{"formula": "RhPtZn", "sg": "Cm, #8", "xc": "DFT (r2SCAN)", "DOS at EF [per eV per atom]": 0.52}